Formula, Case, Functional, Remark, Result
"Si nitride Si-N scission by H₃PO₄ (SiF₃-NHSi(OH)₃ cluster, aqueous phase)", "3 further explicit waters, etchant at 1 mol/L, associative path", ωB97M-V/SMD//B3LYP-D4, "this method missed its lab check; another path, with a much lower barrier, may be taken instead; ωB97M-V's Si-N barriers are far below those from measured etch rates", activation free energy at 25 °C (largest rise from the reactants or any earlier minimum) 34.3 kJ mol⁻¹; decadic logarithm of the Eyring–Polanyi rate per bond in s⁻¹ at 25 °C with etchant at 1 mol dm⁻³ 6.8
Si–Si bond oxidation by H₂SO₅ in water at a Si(OH)F-Si edge site of the H-capped Si10 cage cluster modeling Si(100), "3 further explicit waters, etchant at 1 mol/L, its parts already together, multistep oxidation", LC-ωPBE-D3(BJ)/SMD//B3LYP-D4, this method missed its lab check; a lower path may exist, activation free energy at 25 °C (largest rise from the reactants or any earlier minimum) 83.9 kJ mol⁻¹; log10 of the Eyring rate constant per bond (s⁻¹) at 25 °C and 1 M preassociated etchant -1.9
the aqueous cleavage of the Si-N bond of SiF2-NH in the ring SiF2NH(SiH2NH) (a cluster model of silicon nitride) by OH⁻, "3 further explicit waters, etchant at 1 mol/L, an alternative to the lowest path found, associative path", LC-ωPBE-D3(BJ)/SMD//B3LYP-D4, this method missed its lab check; ωB97M-V's Si-N barriers are far below those from measured etch rates, activation free energy at 25 °C (largest rise from the reactants or any earlier minimum) 46.9 kJ mol⁻¹
water-driven Si-N bond cleavage of SiF₂-NH in cyclic SiF₂NH(SiH₂NH)₃ (SiNx cluster) in aqueous solution, "3 further explicit waters, in pure water, associative path", r2SCAN-D4/SMD//B3LYP-D4, this method missed its lab check; ωB97M-V's Si-N barriers are far below those from measured etch rates, activation free energy at 25 °C (largest rise from the reactants or any earlier minimum) 37.5 kJ mol⁻¹; base-10 logarithm of the per-bond Eyring rate (s⁻¹) in neat water at 25 °C 6.2
aqueous-phase Si–Sb bond cleavage of SiF₃–SbH₂ by the HF₂⁻ anion (cluster model of Si doped with Sb), "3 further explicit waters, etchant at 1 mol/L, associative path", r2SCAN-D4/SMD//B3LYP-D4, this method missed its lab check, activation free energy at 25 °C (largest rise from the reactants or any earlier minimum) 26.7 kJ mol⁻¹; decadic logarithm of the Eyring–Polanyi rate per bond in s⁻¹ at 25 °C with etchant at 1 mol dm⁻³ 8.1
reaction of H₃PO₄ with Hf(OH)₂F–OHf(OH)₃ (model compound for HfO₂) that cleaves the Hf–O linkage in aqueous solution, "3 further explicit waters, etchant at 1 mol/L, a path on which the metal first binds the new group", r2SCAN-D4/SMD//B3LYP-D4, "this method missed its lab check; the metal has fewer neighbors than in many solids, so may react far more easily than its film; the metal may hold too few waters; ωB97M-V's barriers on metals are below measured ones; forms with a further bridge, which can be much lower, were left out", activation free energy at 25 °C (largest rise from the reactants or any earlier minimum) 43.4 kJ mol⁻¹; decadic logarithm of the Eyring–Polanyi rate per bond in s⁻¹ at 25 °C with etchant at 1 mol dm⁻³ 5.2
"In(OH)₂(H₂O)-AsH₂ + H₂O₂ reaction in water (In–As bond oxidation, cluster model of InAs)", "1 further explicit water, etchant at 1 mol/L, an alternative to the lowest path found, multistep oxidation", r2SCAN-D4/SMD//B3LYP-D4, "this method missed its lab check; the metal has fewer neighbors than in many solids, so may react far more easily than its film; the metal may hold too few waters; ωB97M-V's barriers on metals are below measured ones", activation free energy at 25 °C (largest rise from the reactants or any earlier minimum) 75.3 kJ mol⁻¹
the aqueous cleavage of the Si-N bond of Si(OH)3-NHSi(OH)3 (a cluster model of silicon nitride) by F⁻ with NH4⁺, "3 further explicit waters, etchant at 1 mol/L, its parts already together, associative path", r2SCAN-D4/SMD//B3LYP-D4, this method missed its lab check; ωB97M-V's Si-N barriers are far below those from measured etch rates, activation free energy at 25 °C (largest rise from the reactants or any earlier minimum) 36.9 kJ mol⁻¹; log10 of the Eyring rate constant per bond (s⁻¹) at 25 °C and 1 M preassociated etchant 6.3
"aqueous oxidation of the Si(OH)-Si back bond at a corner site of an H-capped Si10 cluster modelling silicon (111), by H₂O₂ with HF", "3 further explicit waters, etchant at 1 mol/L, its parts already together, an alternative to the lowest path found, multistep oxidation", ωB97M-V/C-PCM//B3LYP-D4, this method missed its lab check, activation free energy at 25 °C (largest rise from the reactants or any earlier minimum) 114.1 kJ mol⁻¹
reaction of the F⁻ anion with SiF₃–OSi(OH)₃ (model compound for SiO₂) that cleaves the Si–O linkage in water, "4 further explicit waters, etchant at 1 mol/L, associative path", LC-ωPBE-D3(BJ)/SMD//B3LYP-D4, this method missed its lab check, activation free energy at 25 °C (largest rise from the reactants or any earlier minimum) 37.1 kJ mol⁻¹; decadic logarithm of the Eyring–Polanyi rate per bond in s⁻¹ at 25 °C with etchant at 1 mol dm⁻³ 6.3
splitting of the Si–Cl bond in Si(SiH₃)₃–Cl (a cluster mimicking Si after halogen-based etching) on reaction with HF under aqueous conditions, "6 further explicit waters, etchant at 1 mol/L, associative path", r2SCAN-D4/SMD//B3LYP-D4, "this method missed its lab check; rough, as its top isn't a saddle", activation free energy at 25 °C (largest rise from the reactants or any earlier minimum) 35.3 kJ mol⁻¹; decadic logarithm of the Eyring–Polanyi rate per bond in s⁻¹ at 25 °C with etchant at 1 mol dm⁻³ 6.6
aqueous oxidation of the Si-H bond of SiH(CH3)2-H (a cluster model of hydrogen-rich SiC or SiCO) by H2O2, "3 further explicit waters, etchant at 1 mol/L, an alternative to the lowest path found, multistep oxidation", r2SCAN-D4/SMD//B3LYP-D4, this method missed its lab check, activation free energy at 25 °C (largest rise from the reactants or any earlier minimum) 144.1 kJ mol⁻¹
reaction of H₃PO₄ with Ti(OH)₃–OTi(OH)₃ (model compound for TiO₂) that cleaves the Ti–O linkage in aqueous solution, "2 further explicit waters, etchant at 1 mol/L, a path on which the metal first binds the new group", PBE0-D3(BJ)/SMD//B3LYP-D4, "this method missed its lab check; B3LYP-D4 and ωB97M-V disagree, so the saddle may be misplaced; the metal has fewer neighbors than in many solids, so may react far more easily than its film; the metal may hold too few waters; ωB97M-V's barriers on metals are below measured ones; forms with a further bridge, which can be much lower, were left out", "Gibbs free energy barrier at 25 °C (largest rise from the reactants or any preceding minimum, including off-path minima) 55.9 kJ mol⁻¹; decadic logarithm of the Eyring–Polanyi rate per bond in s⁻¹ at 25 °C with etchant at 1 mol dm⁻³ 3.0"
OH⁻-induced cleavage of the Si-C bond of SiF₃-C₂H₅ in water (cluster model of an as-deposited or plasma-treated low-k film), "3 further explicit waters, etchant at 1 mol/L, an alternative to the lowest path found, associative path", r2SCAN-D4/SMD//B3LYP-D4, this method missed its lab check, activation free energy at 25 °C (largest rise from the reactants or any earlier minimum) 130.1 kJ mol⁻¹
the aqueous cleavage of the Si-O bond of Si(GeH3)3-OH (a cluster model of SiGe) by water (helped by H3PO4), "3 further explicit waters, etchant at 1 mol/L, an alternative to the lowest path found, direct path with no adduct", PBE0-D3(BJ)/SMD//B3LYP-D4, this method missed its lab check, activation free energy at 25 °C (largest rise from the reactants or any earlier minimum) 85.4 kJ mol⁻¹
aqueous hydrolysis of the silicon–nitrogen bond by H2O in silicon nitride modeled as the Si(NH₂)₃-NH₂ cluster, "6 further explicit waters, in pure water, an alternative to the lowest path found, associative path", ωB97M-V/SMD//B3LYP-D4, this method missed its lab check; ωB97M-V's Si-N barriers are far below those from measured etch rates, activation free energy at 25 °C (largest rise from the reactants or any earlier minimum) 75.3 kJ mol⁻¹
aqueous cleavage of the Si-Si bond of Si(OH)3-SiH2CH3 (a cluster model of carbon-doped silicon) by F⁻, "3 further explicit waters, etchant at 1 mol/L, associative path", ωB97M-V/SMD//B3LYP-D4, this method missed its lab check, "activation free energy at 25 °C (largest rise from the reactants or any earlier minimum) 73.9 kJ mol⁻¹; decadic logarithm of the Eyring–Polanyi rate per bond in s⁻¹ at 25 °C with etchant at 1 mol dm⁻³ -0.1; log_10 of the second-order transition-state theory rate constant per bond in M⁻¹ s⁻¹ (25 °C, dilute limit) -0.1"
aqueous cleavage of the Si-O bond of Si(OH)3-OSO2OH (a cluster model of SiO2 in sulfuric acid) by H2PO4⁻, "3 further explicit waters, etchant at 1 mol/L, associative path", r2SCAN-D4/SMD//B3LYP-D4, this method missed its lab check, activation free energy at 25 °C (largest rise from the reactants or any earlier minimum) 29.9 kJ mol⁻¹; decadic logarithm of the Eyring–Polanyi rate per bond in s⁻¹ at 25 °C with etchant at 1 mol dm⁻³ 7.6
"aqueous SiH₂(OH)-SnH₃ + HF₂⁻ reaction (Si–Sn cleavage, SiGeSn cluster model)", "3 further explicit waters, etchant at 1 mol/L, an alternative to the lowest path found, direct path with no adduct", r2SCAN-D4/SMD//B3LYP-D4, this method missed its lab check, activation free energy at 25 °C (largest rise from the reactants or any earlier minimum) 46.6 kJ mol⁻¹
the aqueous cleavage of the Si-Si bond of Si(OH)3-SiH2BH3⁻ (a cluster model of boron-doped silicon) by OH⁻, "3 further explicit waters, etchant at 1 mol/L, an alternative to the lowest path found, associative path", DLPNO-CCSD(T)/CBS//B3LYP-D4 plus ωB97M-V/SMD solvation, this method missed its lab check; continuum solvation is poor at so high a charge, activation free energy at 25 °C (largest rise from the reactants or any earlier minimum) 88.5 kJ mol⁻¹
silicon cluster Si(SiH₃)(OH)₂-H: Si-H cleavage by acid hydrolysis with aqueous H₃O⁺, "3 further explicit waters, etchant at 1 mol/L, direct path with no adduct", DLPNO-CCSD(T)/CBS//B3LYP-D4 plus ωB97M-V/SMD solvation, "this method missed its lab check; probably too high, as the hydronium must stay beside the bond", activation free energy at 25 °C (largest rise from the reactants or any earlier minimum) 122.0 kJ mol⁻¹; decadic logarithm of the Eyring–Polanyi rate per bond in s⁻¹ at 25 °C with etchant at 1 mol dm⁻³ -8.6
reaction of H₃PO₄ with Ge(OH)₃–OGe(OH)₃ (model compound for GeO₂) that cleaves the Ge–O linkage in aqueous solution, "6 further explicit waters, etchant at 1 mol/L, an alternative to the lowest path found, associative path", LC-ωPBE-D3(BJ)/SMD//B3LYP-D4, "this method missed its lab check; rough, as a constrained structure stands in for a saddle", activation free energy at 25 °C (largest rise from the reactants or any earlier minimum) 49.0 kJ mol⁻¹
H₃O⁺-mediated Si–N hydrolysis in the SiN_x cluster model SiF₃-N(SiH₃)₂ in aqueous acid, "4 further explicit waters, etchant at 1 mol/L, associative path", PBE0-D3(BJ)/SMD//B3LYP-D4, "this method missed its lab check; probably too high, as the hydronium must stay beside the bond; ωB97M-V's Si-N barriers are far below those from measured etch rates", activation free energy at 25 °C (largest rise from the reactants or any earlier minimum) 49.3 kJ mol⁻¹; decadic logarithm of the Eyring–Polanyi rate per bond in s⁻¹ at 25 °C with etchant at 1 mol dm⁻³ 4.2
"Ge(OH)₃-OSiH₃ + H2O (aqueous Ge–O cleavage, SiGe oxide cluster model)", "1 further explicit water, in pure water, an alternative to the lowest path found, associative path", ωB97M-V/SMD//B3LYP-D4, this method missed its lab check, activation free energy at 25 °C (largest rise from the reactants or any earlier minimum) 79.4 kJ mol⁻¹